Formula  System  Theory  Remark  Result
α-cristobalite SiO<sub>2</sub>(101) slab bearing 4.9 single silanols (≡Si-OH) per square nanometer of surface  band of the O-H stretch of weakly hydrogen-bonded OH bonded to Si (one mode per cell) at the reacting site after the step O-H* + Hf(OMe)4 → O-Hf(OMe)3* + MeOH, A<sub>cell</sub> = 1.6 nm²  r2SCAN+rVV10  not checked against measurements; the product may have lower forms  infrared intensity I<sub>⊥</sub> (per cell, field perpendicular to the surface plane) 12 km/mol
Si(110) with a chemisorbed hydrogen overlayer  band of the Si-H stretch of SiH bonded to Ge and two Si (one mode per cell) at the reacting site after the step H* + H* → H2(g) (at two bonded surface atoms (Ge-H and Ge-H)), A<sub>cell</sub> = 1.3 nm²  PBEsol  not checked against measurements; the product may have lower forms  infrared intensity I<sub>⊥</sub> (per cell, field perpendicular to the surface plane) 8.5 km/mol
NH<sub>2</sub>/NH-terminated β-Si<sub>3</sub>N<sub>4</sub>(0001) (6.0 NH<sub>2</sub> nm⁻², 6.0 NH nm⁻²)  band of the antisymmetric deformation of CH3 bonded to N (mixed with the umbrella of CH3 bonded to N; 8 modes per cell) at the reacting site after the step N-H* + SiMe2(NMe2)2 → N-SiMe(NMe2)2* + CH4, A<sub>cell</sub> = 1.5 nm²  PBEsol  not checked against measurements; the product may have lower forms; rough, from few k-points  in-plane infrared intensity I<sub>x</sub> + I<sub>y</sub> per cell 78 km/mol
hydroxylated α-Al<sub>2</sub>O<sub>3</sub>(0001) with a bridging OH density of 15.3 nm⁻²  band of the bend of OH bonded to two Al (one mode per cell) at the reacting site after the step O-H* + SiH3(NSi2H6) → O-SiH3* + disilazane, A<sub>cell</sub> = 1.4 nm²  PBEsol  not checked against measurements; the product may have lower forms  infrared intensity I<sub>⊥</sub> (per cell, field perpendicular to the surface plane) 6.3 km/mol
(-111) facet of monoclinic HfO<sub>2</sub> hydroxylated to 2.3 terminal and 2.3 bridging OH sites per nm²  band of the O-H stretch of hydrogen-bonded OH bonded to two Hf (one mode per cell) at the reacting site before the step O-H* + SiMe2(NMe2)2 → O-SiMe2(NMe2)* + HNMe2, A<sub>cell</sub> = 1.3 nm²  PBEsol  not checked against measurements; rough, from few k-points  in-plane infrared intensity I<sub>x</sub> + I<sub>y</sub> per cell 2500 km/mol
otherwise H-covered Ge(110)  band of the Ge-H stretch of GeH bonded to three Ge (2 modes per cell) at the reacting site after the step PH3(g) → PH2* + H* (at two bonded surface atoms (bare Ge and bare Ge)), 1.4 nm² cell  PBEsol  not checked against measurements; the product may have lower forms  infrared intensity I<sub>⊥</sub> (per cell, field perpendicular to the surface plane) 20 km/mol